Computed values

compound & case & functional & remark & result \\
\hline
α-cristobalite SiO2(101) with 4.9 Si-H per nm² & reaction Mo(CO)6 → Mo(CO)5* + CO, 1.63 nm² cell & rev-vdW-DF2//r2SCAN+rVV10 & r2SCAN+rVV10 missed its lab check on barriers; a lower path may exist; the saddle may be that of another motion & activation energy E_a referenced to the adsorbed state 1.61 eV; saddle-point energy relative to the isolated reactants 1.29 eV \\
clean (0001) surface of ruthenium & reaction C8H17S* + H2O → OctSH + OH* at a full inhibitor layer of 1-octanethiol (bound by OctSH → C8H17S* + ½ H2; 5.7 per nm²), lateral cell area: 1.57 nm² & RPBE//r2SCAN+rVV10 & r2SCAN+rVV10 missed its lab check on layers' densities and losses & activation energy E_a referenced to the adsorbed state 1.86 eV; saddle-point energy relative to the isolated reactants 2.45 eV; energy of the adsorbed products relative to the separated reactants 2.45 eV; ΔE_r for non-interacting reactants going to non-interacting products -0.17 eV; energy of the separated products relative to the separated reactants, with surface annealing -0.42 eV; E_des of the gaseous product -2.62 eV \\